Simulation summary

At the r²SCAN+D3(BJ)-ATM level, the neutral titanium vacancy (site 4 of 4) in Ti4Cu3Al [P4mm] (pure-element reservoirs, 32-atom supercell) shows an E_f of 2.89 eV.
At the mBEEF level, a neutral nitrogen interstitial in YScN2 [R3m] (supercell size: 48 atoms) shows a theoretical gap between the highest occupied and lowest unoccupied levels of 0.000 eV.
According to PET-MAD-S 1.6 (machine-learned potential), the (100) SrPtZn surface [P4/nmm] (6.5 Å thick) has an E_surf of 0.94 J/m^2.
At the LDA level, the (11-20) ordered Na0.5Li0.5BeP surface [P-3m1] (9.1 Å thick) (remark: doubtful: it includes the strain energy of another functional's geometry) shows an E_surf of 0.84 J/m^2.
At the PBEsol level, the (110) TaRuO4 surface [I41md] (4.8 Å thick) shows an E_surf of 1.57 J/m^2.
At the PET-OMat-S (machine-learned potential) level, TiMoSe4 [C2/m] (remark: doubtful: it includes the strain energy of another functional's geometry) shows a ΔE_f of -0.78 eV per atom.
According to DSH, a neutral O interstitial in Rb3BiF6 [R3] (30-atom cell) has a theoretical gap between the highest occupied and lowest unoccupied levels of 4.605 eV, a net magnetic moment of the simulation cell (spin only) of 2 μ_B and a largest local magnetic moment (spin contribution) of 1.327 μ_B.
At the LDA level, a two-dimensional (2D) nanosheet of SbSe2 [C2/m] (layer count 4) shows an IP of 4.80 eV.
At the LDA level, the (110) surface of Zr2FeIn [P4/mmm] (6.7 Å film) (remark: doubtful) shows a work function φ of 3.87 eV.
According to HSE06, W3As5Br [Cm] (pair in the far arrangement) (remark: doubtful: it includes the strain energy of another functional's geometry) has an energy of the pair relative to the two isolated defects of -0.451 eV.
At the PBEsol level, Pt8CuAg3Ga4 [Immm] shows a density of states within about 0.4 eV of the Fermi energy of 0.269 states/eV per atom and an alloy formation enthalpy from the I4/mmm parent compounds Pt2CuGa and Pt2AgGa of -1.406 meV per atom.
At the PBEsol level, TaFe2Pt [I-4m2] shows a ΔE_f of -0.32 eV per atom.
According to PBEsol, Y3MnAlS7 [P63] (remark: not the ground state) has a largest local magnetic moment (spin contribution) of 4.113 μ_B.
According to PBEsol, Sc2ZrN3 [P-3m1] (remark: without LO-TO splitting) has a highest-frequency Γ mode without LO–TO splitting of 575 cm^-1.
At the r2SCAN level, V6MoMn [P4/mmm] shows a V/N of 13.1 Å3/atom.
According to vdW-DF-C09, substitutional calcium on the platinum site in PtCu3 [Pm-3m] (1 of 8 replaced) (remark: doubtful: it includes the strain energy of another functional's geometry) has a substitutional energy of 1.14 eV.